DFT results

Compound, Space group, System, experiment, Method, Room-temperature resistivity [μΩ-cm]
NbVW2, No. 123, -, -, r2SCAN, 7.1
ordered Zr0.5Ti0.5N, No. 166, -, -, r2SCAN, 19.7
Nb2Ta2CN3, No. 156, on the lattice of Nb2Mo2CN3, -, PBEsol, 47.7
tantalum digermanide (TaGe2), No. 180, -, "resistivity 35 μΩ cm (CrSi2 type, 298 K)", PBEsol, 41.8